Computed values

CsCeSiSe₄ (space group P2₁2₁2₁); r2SCAN+rVV10; effective hole mass parallel to b: 27 m_0